DFT results

With r²SCAN, we obtain for the (100) surface of rock-salt ScN (space group Fm-3m) an IE (semilocal DFT) of 3.76 eV and an electron affinity Eea calculated with a semilocal XC functional of 3.44 eV. Calculations on the (100) surface of pyrite-type MgTe2 with r²SCAN yield an IE (semilocal DFT) of 5.31 eV and an electron affinity Eea calculated with a semilocal XC functional of 3.90 eV. With r2SCAN+rVV10, we obtain for the (01-18) surface of SnCa3Se4 (space group R-3m) an IE (semilocal DFT) of 4.14 eV and an electron affinity Eea calculated with a semilocal XC functional of 2.33 eV. Calculations on the (130) surface of CdCu2GeTe3S (space group Cm) (against: water) with r2SCAN+rVV10 yield an IE (semilocal DFT) of 4.70 eV and an electron affinity Eea calculated with a semilocal XC functional of 4.36 eV. With r2SCAN+rVV10, we obtain for the (11-20) surface of Pb3TeSe2 (space group P-3m1) (against: GaAs) an IE (semilocal DFT) of 4.76 eV and an electron affinity Eea calculated with a semilocal XC functional of 4.02 eV. Calculations on the (111) surface of SnZrO4 (space group P2/c) (against: InP) with r²SCAN (remark: about 0.4 eV less on a face of like energy) yield an IE (semilocal DFT) of 7.66 eV and an electron affinity Eea calculated with a semilocal XC functional of 3.53 eV. With r2SCAN+rVV10, we obtain for the (100) surface of cubic TiBaO3 (space group Pm-3m) (remark: from the mean of two faces 4.0 eV apart; the crystal distorts in a learned potential) an IE (semilocal DFT) of 5.04 eV and an electron affinity Eea calculated with a semilocal XC functional of 2.85 eV. Experiment gives TiBaO3 (phase not stated) an electron affinity of 3.82 eV (conduction band minimum relative to vacuum). Calculations on the (101) surface of LiAlTe2 (space group I-42d) with r2SCAN+D3 (remark: from the mean of two faces 0.8 eV apart; about 0.3 eV more on a face of like energy) yield an IE (semilocal DFT) of 5.61 eV and an electron affinity Eea calculated with a semilocal XC functional of 2.89 eV. Calculations on the (100) surface of Mg2BaS3 (space group C2/m) with r2SCAN+rVV10 yield an IE (semilocal DFT) of 4.69 eV and an electron affinity Eea calculated with a semilocal XC functional of 2.32 eV. With r²SCAN, we obtain for the (001) surface of Hf3GeO8 (space group I-42m) (against: GaAs) an IE (semilocal DFT) of 8.08 eV and an electron affinity Eea calculated with a semilocal XC functional of 2.86 eV. Calculations on the (010) surface of perovskite ScHoO3 with r2SCAN+rVV10 (remark: 4f levels left out) yield an IE (semilocal DFT) of 4.14 eV and an electron affinity Eea calculated with a semilocal XC functional of -0.99 eV. With r2SCAN+rVV10, we obtain for the (11-20) surface of Be2PbTl2F8 (space group R-3m) (against: GaAs) (remark: the crystal distorts in a learned potential) an IE (semilocal DFT) of 7.72 eV and an electron affinity Eea calculated with a semilocal XC functional of 2.72 eV.